Calculated properties

amorphous Si56La32Zn12 oxide was studied in r²SCAN (remark: a learned potential made the glass), where its static dielectric constant equals 11.3.

Within r²SCAN, amorphous Hf64Mg30Al6 oxide (remark: a learned potential made the glass) is found to have a static dielectric constant of 16.0.

amorphous Si79Sr16Mg5 oxynitride with 54% N was studied in r²SCAN (remark: a learned potential made the glass), where its static dielectric constant equals 8.71.

non-crystalline arsenic-tellurium-selenium (35 at.% As, 24 at.% Te and 41 at.% Se) was studied in r²SCAN (remark: a learned potential made the glass), where its static dielectric constant equals 18.2.

non-crystalline germanium-tellurium-selenium-sulfur (26 at.% Ge, 35 at.% Te, 32 at.% Se and 7 at.% S) was studied in r²SCAN (remark: a learned potential made the glass), where its static dielectric constant equals 16.9.

Within r²SCAN, amorphous Ti73Al18Si9 oxide (remark: a learned potential made the glass) is found to have a static dielectric constant of 20.2.

non-crystalline Si28.6Y7.3Ca4.9O31.4N27.8 was studied in r²SCAN (remark: a learned potential made the glass), where its static dielectric constant equals 10.9.

Within r²SCAN, amorphous Si74Na20Ba6 oxide (remark: a learned potential made the glass) is found to have a static dielectric constant of 5.46.

Within r²SCAN, non-crystalline Sn17.7In14.3W2.8O65.2 (remark: a learned potential made the glass) is found to have a static dielectric constant of 15.7.

Within r²SCAN, amorphous Si79B21 oxynitride with 47% N (remark: a learned potential made the glass) is found to have a static dielectric constant of 5.76.

Within r²SCAN, non-crystalline Al22.1La7.9Y7.5Hf4.2O46.1N12.3 (remark: a learned potential made the glass) is found to have a static dielectric constant of 15.1.

Within r²SCAN, non-crystalline Si31.7Sr2.4O65.9 (remark: a learned potential made the glass) is found to have a static dielectric constant of 4.43.

Within r²SCAN, non-crystalline La20.3Nb14.1O65.6 (remark: a learned potential made the glass) is found to have a static dielectric constant of 22.8.

Within r²SCAN, non-crystalline Si23.8Zn6.6Al6.2O63.4 (remark: a learned potential made the glass) is found to have a static dielectric constant of 5.33.

non-crystalline Hf25.7Si7.7O66.7 was studied in r²SCAN (remark: a learned potential made the glass), where its static dielectric constant equals 14.7.

Within r²SCAN, non-crystalline Sn17.4In13.1Si5O64.5 (remark: a learned potential made the glass) is found to have a static dielectric constant of 15.0.